| compound | system | method | N↑ − N↓ in the atom's Voronoi cell [electrons] | net s-electron spin within the atom's projector augmented-wave sphere [electrons] | PAW-sphere p spin population of the atom [electrons] | d-orbital spin population in the atom's PAW sphere [electrons] |
|---|---|---|---|---|---|---|
| monoclinic HfO₂ | complex of substitutional In on the Hf site and substitutional Nb on the Hf site (InHf–NbHf), charge -1, spin 1/2, about C1 symmetry, nucleus: Nb with 7 O at 1.94 to 2.27 Å, part of the defect and with the most spin | DFT-HSE06 | 0.773 | 0.006 | 0.007 | 0.755 |